DFT results

Within HSE03, ZrVS4 (Pc) is found to have a magnetic moment of 0.17 μB/atom. PdNi4 (I4/mmm) was studied in HISS, where its magnetic moment equals 0.76 μB/atom. A (100) film of MnGe4Se5 (≈9 Å thick, Ge → Sn substitution at the outermost Ge sites) was studied in r²SCAN, where its magnetic moment equals 0.50 μB/atom. Within GGA-PBEsol, a (101)-oriented Ti4VGa5 surface (P4/mmm) (d_slab = 8.1 Å) is found to have a magnetic moment of 0.11 μB/atom.